Simulation summary

## gas-phase dissociative electron attachment e⁻ + ZrCp(NMe2)2 → ZrCp(NMe2)⁻ + NMe2
ωB97M-V//ωB97X-D3(BJ) results
remark: not checked against measurements; a ground state's spin is unsure
minimum energy thermochemically required for the reaction at 0 K: 3.66 eV

## amorphous In-Zn oxide (In:Zn = 1:1), O atom (of a hydroxyl; neighbours Zn at 1.96 Å (which has 4 O), Zn at 2.03 Å (5 O), Zn at 2.07 Å (5 O); H at 1.017 Å; 1.02 Å from the defect) at interstitial H (charge +1; as a hydroxyl; nearest metals Zn at 2.2 Å, Zn at 2.4 Å, Zn at 2.5 Å, In at 2.6 Å and In at 2.7 Å), 1 eV broadening, energy scale calibrated to ZnO's measured peak
LAK with a full core hole on r²SCAN geometries results
remark: not checked against measurements; a learned potential made the glass; includes a lasting rearrangement of the glass
O K-edge σ_abs at peak 1 of 2: 0.79 Mb
oxygen K-edge photoabsorption cross section at peak 2 of 2: 1.46 Mb